Within HSE06+D3(BJ), Bi substituting for S in Zr5S2Se8 [P-1] (1 in 4) is found to have a computed gap between filled and empty levels of 0.000 eV.

A sheet of AsP [P21/m] (4 layers) was studied in rVV10, where its ionization energy equals 4.78 eV.

Within DFT-PBEsol, a film with its surfaces parallel to the (0001) planes of RhPd (~9 Å slab cut parallel to {0001} of the hexagonal parent structure, with Au occupying the outermost Pd sites) (remark: doubtful) is found to have a height between the outermost atoms of 6.981 Å and a distance from a replaced site to the nearest atom of the rest of the film of 2.894 Å.

Within DFT-PBEsol, rhombohedral InGa5NP4As [#146] is found to have a volume of 19.5 Å³/atom.

A sheet of LiH2N was studied in DFT-HSE06, where its ionization energy equals 5.26 eV.

Se substituting for S (site 3 of 3) in Pt2S3 [C2/m] (1 in 18) was studied in r2SCAN+D3(BJ), where its substitution energy equals 0.18 eV.

Within DFT-PBEsol, orthorhombic Ag5Se2S(1 0 0) [#44] (8.8 Å thick layer) is found to have a mean distance to the nearest neighbour of 2.498 Å, a distance between the film's outermost nuclei of 7.540 Å and a shortest distance between two atoms of 2.438 Å.

Within DFT-r2SCAN, the (010) surface of FeCo5 [Cmmm] (15.8 Å film) is found to have a net moment of 1.99 μB/atom.

Within rigid-ion Morse (force field), monoclinic Sr2ZnO3(0 0 1) [#15] (17.7 Å thick layer) is found to have a surface energy of 0.95 J/m2.

A neutral tungsten vacancy in rhombohedral Hf2Ta2WC5 [#166] (40 atoms per supercell) was studied in DFT-PBEsol, where its density of states within about 0.4 eV of the Fermi level equals 0.265 states/eV per atom.

Within SOGGA, rhombohedral Zr4CuC2N(11-20) [#166] (4.9 Å thick layer) is found to have a density of states within about 0.2 eV of the Fermi level of 0.541 states/eV per atom.

Within PBEsol+U, the (010) surface of TiRuO3 [P21/m] (11.0 Å film) (remark: doubtful: it includes the strain energy of another functional's geometry) is found to have a surface energy of 1.76 J/m2.